C2NbSi in No. 156, -1.2% equibiaxial strain in (11-20) by PBE → density of states within about 0.2 eV of the Fermi energy 0.234 states/eV per atom, E(ε) − E(0) 4.442 meV atom⁻¹, half-trace of the in-plane stress tensor (compression negative) -4.856 GPa
IKO3 in No. 1 by PBE → calculated lowest direct bandgap 2.772 eV [observed: optical gap 4.02 eV (single crystal, 298 K, optical absorption edge)]
AsPPbSn in No. 160, using the PbSnPSb cell parameters by PET-MAD-S 1.6+D3(BJ) (machine-learned potential) (remark: without LO-TO splitting) → top zone-centre optical mode 354 1/cm
hexagonal GaP, +2% equibiaxial strain in (0001) by PBEsol → E(ε) − E(0) 9.832 meV atom⁻¹, half-trace of the in-plane stress tensor (compression negative) 3.597 GPa
CrMoN2 in P-3m1 by PBE (remark: doubtful) → density of states within about 0.2 eV of the Fermi energy 0.681 states/eV per atom, average electron speed at the Fermi level 4.368 10⁵ m/s, arithmetic mean of the Voigt and Reuss shear moduli 229.9 GPa, Hill-averaged Young's modulus 564.8 GPa, elastic constant C11 586.2 GPa, elastic constant C12 182.8 GPa
Al2AsSb in No. 115 by SevenNet-l3i5 (machine-learned potential) → softest optical mode frequency at q = 0 (negative if unstable) 83.11 1/cm
Au4Br3N3 in No. 5 by r²SCAN → atomic volume 20.3 Å3/atom
TiN in Fm-3m, on the lattice of ZrN by PET-MAD-S 1.6 (machine-learned potential) (remark: without LO-TO splitting) → top zone-centre optical mode 273 1/cm
AlAsGa3Sb3 in No. 38, +2.4% equibiaxial strain in (001) by PBE → longest Sb–X distance (X = first-shell neighbor) 2.732 Å, ε_⊥ (normal to the (001) plane) -2.206 %
InGaPAs in Pm, -1.5% biaxial strain in the (100) plane by LDA → atomic volume 23.0 Å3/atom
β-Mg3As2 in P-3m1 by PBEsol → bulk modulus B 57 GPa
layered perovskite Li2O7SrTa2 in No. 139, ε_[001] = +3%, uniaxial by PET-OMAD-S+D3(BJ) (machine-learned potential) → E(ε) − E(0) 2.495 meV atom⁻¹, uniaxial stress σ (positive in tension) 2.375 GPa
B2 AuZn, pressurized to 15 GPa by r2SCAN+SOC → density of states within about 0.2 eV of the Fermi energy 0.215 states/eV per atom, average electron speed at the Fermi level 15.11 10⁵ m/s
Al3AsSb2 in No. 44 by WC → calculated lowest direct bandgap 1.027 eV
Bi2MnS4 in No. 166 by TPSS → total magnetic moment per atom 0.71 Bohr magnetons per atom
HfSiC2 in P-4m2 by PBE → bulk modulus B 174 GPa